DFT results

- FeRh6Pt (P4/mmm, No. 123): r²SCAN shortest Rh–Rh distance 2.65 angstrom, NN Fe–Rh separation 2.67 angstrom, NN Rh–Pt separation 2.69 angstrom
- HfPd6Zn (P4/mmm): r²SCAN unscreened plasma frequency 4.17 eV, root-mean-square Fermi velocity 4.05 ×10⁵ m/s, electrical resistivity times electron MFP 13.7 ×10⁻¹⁶ Ω m², minimum plasma frequency 4.03 eV, Drude plasma energy (maximum over directions) 4.42 eV, resistivity–mean free path product along the best axis 11.2 ×10⁻¹⁶ Ω m²
- La3Si4 (Immm, No. 71): r²SCAN Bader partial charge averaged over La sites 1.27 e, Bader partial charge averaged over Si sites -0.95 e
- La3Pt4Zn7 (C2/m, No. 12): r²SCAN mean atomic volume 19 Å³ per atom